Compound, Symmetry, System, Theory, Calculated smallest direct gap [eV], observed
Rb3ClBr2, P-3m1, on the lattice of Cs3ClBr2, TPSS, 4.446, -
ordered W0.75Mo0.25O3, "Pmmm, no. 47", +1.6% (010) biaxial strain, vdW-DF, 0.267, -
wurtzite CdSe, -, [11-20]–[0001] shear strain: +4.5%, PBE0-1/3, 2.645, "unstrained CdSe (hexagonal, P63mc): band gap 1.7 eV"
SO2, "Aea2, no. 41", uniaxial strain ∥ [100]: +1.6%, LDA, 3.472, -
SnIn2Si3O11, "P1, no. 1", -, HSE06+D3(BJ), 4.045, -
zinc-blende CdS, F-43m, +2.25% shear strain between [110] and [001], LDA, 0.865, "unstrained CdS (sphalerite, F-43m): band gap 2.42 eV (298 K)"
CF4 phase II, -, -, HSE06+D3, 11.90, -
Ge3TeSeS4, -, "2D form, using the Sn3TeSeS4 cell parameters", rSCAN, 0.520, -